Simulation summary

| Compound | Space group | System | Method | Remark | Result |
|---|---|---|---|---|---|
| MnRh2Ga2Al2 | P4mm | (001)-oriented surface | RPBE | - | RPBE ΔE_ads(*H) -0.31 eV |
| SrMg5Zn12N12 | P-31m | - | HSEsol | - | magnetic moment per atom 0.0 μ_B/atom |
| pseudowollastonite-type barium germanate | C2/c | - | HSE06 hybrid DFT | - | formation energy from the elements -2.4 eV atom⁻¹ |
| rock-salt SrTe | Fm-3m | - | r2SCAN+rVV10 | - | volume per atom 37 A^3/atom |
| CrVO2F6 | Cm | - | HSE06 hybrid DFT | - | calculated electronic band gap 3.9 eV |
| RhP2O6 | C2/c | - | r2SCAN meta-GGA | - | bulk modulus K 45 GPa |
| Ag2Au3Sc5O10 | C2/m | - | r2SCAN meta-GGA | - | decomposition energy (negative if stable) 5 meV per atom |
| ordered Ta7Te3.5Se9.5 | R3 | - | r2SCAN+rVV10 | - | formation energy from the elements -0.8 eV atom⁻¹ |
| TlIn2(OH)F8·H2O | P21/m | - | HSE06+D3 | - | formation energy from the elements -2.0 eV atom⁻¹ |
| HoSnGe | Cmcm | - | r2SCAN meta-GGA | 4f moments left out | magnetic moment per atom 0.0 μ_B/atom |
| HgTa2S4 | Pmm2 | - | r2SCAN+rVV10 | - | crystal density 7.51 g/cm^3; decomposition energy (negative if stable) 61 meV per atom; cohesive energy 5.23 eV atom⁻¹; electronic density of states at the Fermi level N(EF) 0.34 per eV per atom |
| CoIr2 | Immm | (001)-oriented surface | r2SCAN meta-GGA | - | surface energy per unit area 2.7 J/m^2 |
| cadmium cyanamide | R-3m | - | HSE06 hybrid DFT | - | calculated Eg^dir 3.70 eV; calculated band-gap energy (incl. SOC) 3.63 eV |
| Ba8Ni3Ta4O24 | R-3m | (0001)-oriented surface, slab: large | the study of adsorption in HSE06+D4 (starting from r2SCAN's structures) | - | E_ads of OH (HSE06+D4) 2.09 eV |
| KBa4AuS4 | I4/mmm | - | HSE06 hybrid DFT | - | calculated electronic band gap 3.0 eV |
| SrCu2Al2 | I4/mmm | (001)-oriented surface | r2SCAN meta-GGA | - | work function φ 1.9 eV |
| TiTaS4 | Pmc2_1 | - | rev-vdW-DF2 | - | volume per atom 19 A^3/atom |
| Cs2LiLuCl6 | Fm-3m | - | r2SCAN+rVV10 | - | modulus of rigidity (G) 15 GPa; E 39 GPa |
| L-antimony(III) oxyfluoride | - | - | r2SCAN+rVV10 for the defects, against the other code's G0W0 band edges | - | p-type doping limit above the G0W0 VBM 1.94 eV; E_CBM(G0W0) − EF at the n-type doping limit 1.79 eV |
| Li2SiTeO6 | R3 | neutral O vacancy | r2SCAN+rVV10 | - | vacancy-induced change in total magnetic moment 0.00 μB |
| Pd2AlGe | P2_1/m | - | r2SCAN meta-GGA | - | bulk modulus K 136 GPa |
| La21As16Te8 | P-3m1 | - | r2SCAN+rVV10 | with most of the surface rearranged | ⟨γ⟩_Wulff 0.57 J/m^2; proportion of the equilibrium particle surface occupied by the dominant facet type 74 %; flatness of the Wulff polyhedron 1.56; Wulff shape elongation 1; sphericity of the Wulff shape 0.82; formation energy ΔEf for a 5 nm crystallite -1.595 eV atom⁻¹ |
| Hg2Al4SnSiAs8 | C2 | - | an optimally tuned hybrid (PBE-based) | - | optimally tuned short-range exact-exchange fraction 26.4 %; spread of the Wannier function used for tuning 3.40 Å² |
| Ni2SbTe2 | P6_3/mmc | - | r2SCAN meta-GGA | - | calculated electronic band gap 0.0 eV |